First-principles data

| Compound | Symmetry | System | Method | Remark | Result |
|---|---|---|---|---|---|
| hcp Hf | - | - | HSEsol | - | N(E) within ~0.2 eV of EF 0.494 states/eV per atom; average electron speed at the Fermi level 5.509 10⁵ m/s |
| HfNbSi | Ima2 | - | HSE06 | - | N(E) within ~0.2 eV of EF 0.475 states/eV per atom |
| Ga₄BP₄Sb | #160 | under 3 GPa | r2SCAN | - | N(E) within ~0.2 eV of EF 0.103 states/eV per atom |
| Cu4ZnAl | C2/m | +0.75% biaxial strain in the (100) plane | r2SCAN | doubtful: it relaxed to a cell whose proportions differ from the given one's by over 8% | N(E) within ~0.2 eV of EF 0.252 states/eV per atom; energy difference ΔE with respect to the unstrained lattice 0.619 meV per atom; mean biaxial stress (tension positive) 1.178 GPa |
| ScPt5Si | P4/mmm | - | PBEsol+SOC | - | N(E) within ~0.2 eV of EF 0.379 states/eV per atom |
| inverse Heusler Mn₂NiGa | #216 | - | r2SCAN | - | N(E) within ~0.2 eV of EF 0.901 states/eV per atom; average electron speed at the Fermi level 2.384 10⁵ m/s; spin polarization P close to the Fermi level -67.61 %; maximum spin magnetic moment on a single atom 4.081 μB |
| Mg2CoZn2Cu | C2/m | - | HSE06 | - | N(E) within ~0.2 eV of EF 0.333 states/eV per atom |
| Ta₃Al₅ | #65 | - | r2SCAN | - | N(E) within ~0.2 eV of EF 0.440 states/eV per atom |
| Co2CrSe4 | P-42m | - | vdW-DF-cx | - | N(E) within ~0.2 eV of EF 0.806 states/eV per atom; spin polarization P close to the Fermi level 54.16 %; maximum spin magnetic moment on a single atom 0.861 μB |
| CrAu₃ | #221 | - | LDA | - | N(E) within ~0.2 eV of EF 0.464 states/eV per atom; average electron speed at the Fermi level 4.896 10⁵ m/s; spin polarization P close to the Fermi level -0.67 %; maximum spin magnetic moment on a single atom 3.731 μB |
| Hf2Mn3Fe | R-3m | +1% uniaxial strain along [0001] | optB86b-vdW | - | N(E) within ~0.2 eV of EF 0.979 states/eV per atom; spin polarization P close to the Fermi level -0.18 %; maximum spin magnetic moment on a single atom 1.436 μB |
| In₂AlAs₃ | #8 | - | PBEsol | - | N(E) within ~0.2 eV of EF 0.390 states/eV per atom |
| CaAg₄P₂ | #65 | under 2.5 GPa | LDA | - | N(E) within ~0.2 eV of EF 0.235 states/eV per atom |
| Si₂GeAl | #8 | - | PBEsol | - | N(E) within ~0.2 eV of EF 0.347 states/eV per atom; average electron speed at the Fermi level 8.914 10⁵ m/s; isotropically averaged Drude plasma energy 7.876 eV; mean ρ0 × λ over crystal directions 9.064 10⁻¹⁶ Ω m² |
| NaBaAgVSe₄ | #82 | - | TM | - | N(E) within ~0.2 eV of EF 0.453 states/eV per atom; spin polarization P close to the Fermi level 99.64 %; maximum spin magnetic moment on a single atom 1.133 μB |
| Pt5Zn | Cmmm | - | PBEsol | - | N(E) within ~0.2 eV of EF 0.830 states/eV per atom; G_VRH 82.42 GPa; Young's modulus (Voigt–Reuss–Hill average) 223.7 GPa; ν_VRH 0.357; longitudinal wave speed cL in a polycrystal 4.345 km/s; isotropic aggregate VS 2.051 km/s |
| TiPdCu | #107 | - | WC | - | N(E) within ~0.2 eV of EF 0.627 states/eV per atom; average electron speed at the Fermi level 2.824 10⁵ m/s |
| MoWN2 | P-6m2 | - | optB88-vdW | - | N(E) within ~0.2 eV of EF 0.689 states/eV per atom; average electron speed at the Fermi level 4.625 10⁵ m/s |
| Y₃GaN | #221 | - | WC | - | N(E) within ~0.2 eV of EF 0.376 states/eV per atom |
| Ca2Zn2GeSn | P-6m2 | on the lattice of Sr2Zn2GeSn | SCAN+rVV10 | - | N(E) within ~0.2 eV of EF 0.305 states/eV per atom |
| NbV₃C₄ | #25 | - | HSE06 | - | N(E) within ~0.2 eV of EF 0.392 states/eV per atom |
| V₄Pt | #166 | - | HSE06 | - | N(E) within ~0.2 eV of EF 0.601 states/eV per atom |
| AgIrZn2 | I-4m2 | - | HSE06 | - | N(E) within ~0.2 eV of EF 0.332 states/eV per atom; average electron speed at the Fermi level 7.992 10⁵ m/s |
| ZrIr₂As₂ | #139 | - | PBEsol+SOC | - | N(E) within ~0.2 eV of EF 0.460 states/eV per atom |